First-principles data

| crystal | space group | case | theory | result |
|---|---|---|---|---|
| ordered ZnS0.5Te0.5 | P-4m2, no. 115 | -0.8% uniaxial deformation along [001] | Stillinger-Weber (force field) | E_strain 0.305 meV/atom; uniaxial stress σ (positive in tension) -0.505 GPa |
| MgZnSSe | Pmm2, no. 25 | +2% biaxial strain in (001), no Poisson relaxation | DFT (PBEsol) | E_strain 6.104 meV/atom; mean biaxial stress (tension positive) 2.414 GPa |
| barium bismuth tantalum oxide (Ba2BiTaO6) | C2/m, no. 12 | +3% biaxial strain in (100), no Poisson relaxation | PET-OMat-S (machine-learned potential) | E_strain 25.36 meV/atom; mean biaxial stress (tension positive) 7.630 GPa |
| hafnium platinum sulfide (Hf2PtS6) | P-3m1, no. 164 | under uniaxial strain of +2% in the [11-20] direction, other dimensions fixed | rVV10 | E_strain 3.945 meV/atom; uniaxial stress σ (positive in tension) 2.877 GPa |
| NaLa2TaO6 | P21/c | -1.6% biaxial strain in the (010) plane | r²SCAN+SOC | E_strain 4.059 meV/atom; mean biaxial stress (tension positive) -3.001 GPa |
| silver aluminum selenide (AgAlSe2) | P3m1, no. 156 | ε_biax = -1.5% in the (0001) plane | PET-OMat-S (machine-learned potential) | E_strain 3.490 meV/atom; mean biaxial stress (tension positive) -1.735 GPa |
| titanium tin oxide (TiSnO4) | I-4m2, no. 119 | +4.5% biaxial strain in (001), no Poisson relaxation | r2SCAN meta-GGA | E_strain 58.55 meV/atom; mean biaxial stress (tension positive) 14.84 GPa |
| CaMnF6 | R-3 | -1.5% uniaxial strain along [0001] | SevenNet-l3i5 (machine-learned potential) | E_strain 0.299 meV/atom; uniaxial stress σ (positive in tension) -0.380 GPa |
| SrMoF6 | P312 | +1.6% biaxial strain in the (11-20) plane | PET-OMat-S (machine-learned potential) | E_strain 1.023 meV/atom; mean biaxial stress (tension positive) 0.601 GPa |
| Ag2HgGeTe4 | I-4, no. 82 | +1.5% biaxial strain in (001), no Poisson relaxation | DFT-LDA | E_strain 4.383 meV/atom; mean biaxial stress (tension positive) 1.545 GPa |
| strontium telluride (Sr4Te3) | R-3m, no. 166 | +1% uniaxial deformation along [11-20] | HSE06 hybrid DFT | E_strain 0.419 meV/atom; uniaxial stress σ (positive in tension) 0.346 GPa |
| hexagonal Mg3BN3 | - | ε_biax = -1% in the (0001) plane | DFT (PBEsol) | E_strain 1.846 meV/atom; mean biaxial stress (tension positive) -2.307 GPa |